DFT results

Q: What does r²SCAN give for B bound to a monovacancy in Ir (iridium) in Fm-3m (vacancies in thermal equilibrium, B2H6 and H2 partial pressures of 1 bar each, neglecting compound formation) (remark: not checked against measurements)?
A: The log10 of the boron solubility (atoms per host atom) at 100 °C is -12.7 and the log10 of the boron solubility (atoms per host atom) at 400 °C is -4.3.